Computed values

| Crystal | Symmetry | Case | Theory | Remark | Result | expt. |
|---|---|---|---|---|---|---|
| Heusler FeCo2In | #225 | - | PW91 | - | magnetic moment 1.30 μB/atom | - |
| defect stannite ZnGa2S4 (1 0 1) surface | - | 4.7 Å film | DFT (PBEsol) | - | theoretical band gap 2.05 eV | - |
| K2TaNbO6 | Fm-3m | - | r2SCAN meta-GGA | - | a-axis lattice constant 7.993 Å | - |
| triclinic PbSiGe2 | #1 | neutral missing germanium atom (v_Ge) (site 3 of 4), 32-atom cell | r2SCAN meta-GGA | - | mean outward displacement of first-shell atoms from the defect site -0.291 Å; displacement d_max of the most displaced host atom 0.579 Å | - |
| orthorhombic CoNiGeSi (1 1 0) surface | #25 | 6.7 Å film | r²SCAN+rVV10 | doubtful: the cell's symmetry or starting geometry may have kept it from a lower structure | E_vac − EF 4.83 eV | - |
| trigonal ordered InSe0.5S0.5 | #164 | - | optB86b-vdW | - | electron effective mass 0.09 m0 | - |
| beta-Si3N4 | - | selenium substituting for nitrogen (Se_N) (site 2 of 2), 1 in 16 | DFT (PBEsol) | - | theoretical largest energy gap near the Fermi level 2.329 eV; theoretical HOMO-LUMO energy gap ΔEHL 0.000 eV | undoped Si3N4 (γ, spinel, Fd-3m): band gap 5.05 eV (direct) |
| tetragonal BaSrS3 | #109 | - | HSE06 hybrid DFT | doubtful: it includes the strain energy of another functional's geometry | alloy formation enthalpy from the I41md parent compounds Ba2S3 and Sr2S3 20.20 meV per atom | - |